First-principles data

At the DFT (r2SCAN) level, a (101) slab of MgSi [P21/m, monoclinic] shows a surface energy of 0.77 J/m2.
At the DFT (r2SCAN) level, a (0001) slab of AlSi3C3N [P3m1, trigonal] (remark: may be polar) shows a surface energy of 3.81 J/m2.
At the DFT (r2SCAN) level, a (001) slab of Zn2PtSc [Pmmn, orthorhombic] shows a surface energy of 1.39 J/m2.
At the DFT-PBEsol level, a (010) slab of Zr3O [Cmc21, orthorhombic] shows a surface energy of 1.98 J/m2.
At the DFT (r2SCAN) level, the (0001) surface of Li6LaAs3 [P31m] shows a surface energy of 0.41 J/m2.
According to DFT (r2SCAN), a (10-12) slab of Sn2GaV9 [P-3c1, trigonal] has a surface energy of 2.09 J/m2.
At the DFT (r2SCAN) level, a (10-17) slab of corundum-type Co2O3 (non-spin-polarized) shows a surface energy of 2.45 J/m2.
According to DFT (r2SCAN), a (111) slab of CoYSi2 [Cmcm, orthorhombic] (non-spin-polarized) has a surface energy of 1.63 J/m2.